Nb single atom + 2 V_S (adjacent, both top layer) in free-standing 1H-MoS2 monolayer by RPBE on r2SCAN+rVV10 geometries (remark: the same calculation in r2SCAN+rVV10 missed its lab check) => binding energy at the most stable site, relative to the free atom (positive = bound) 5.54 eV, ETS (through-sheet penetration, free atom = 0) -2.04 eV, energy of the lowest-energy site referenced to the adatom on the pristine sheet -3.38 eV, energy at the through-sheet saddle point with respect to an adatom on the defect-free sheet 0.11 eV
copper (Cu) (Fm-3m), substitutional-interstitial W-N pair (W on the Cu site), 108-site supercell, pair separation 4.10 Å, 1 common host neighbor, N coordinated by 6 Cu by DFT-r2SCAN (remark: not checked against measurements) => binding energy (positive for attraction) 0.054 eV
one Co atom on free-standing pristine monolayer 1H-WSe2 by RPBE on r2SCAN+rVV10 geometries (remark: the same calculation in r2SCAN+rVV10 missed its lab check) => binding energy at the most stable site, relative to the free atom (positive = bound) 1.30 eV, ETS (through-sheet penetration, free atom = 0) -0.36 eV
iridium (Ir) (Fm-3m), N_i–N_i defect pair, 108-atom host supercell, solutes separated by 3.26 Å, no host atom adjacent to both, 4 iridium atoms around each nitrogen by RPBE on rescaled r2SCAN geometries (remark: not checked against measurements; the interaction reaches far, so further shells and periodic images may matter) => binding energy (positive for attraction) 0.308 eV